Simulation summary

Ba₂IrSnN (P4/mmm, No. 123) was studied in r2SCAN+rVV10, where its magnitude of CQ(Ir) equals 1239 MHz and its highest nuclear quadrupole resonance frequency of iridium equals 619 MHz.
Within r2SCAN with spin–orbit coupling, NiRuRhIr (R3m, No. 160) is found to have an orbital moment per Rh atom (M ∥ a) of 0.015 Bohr magnetons and an orbital moment per Ir atom (M ∥ a) of 0.003 Bohr magnetons.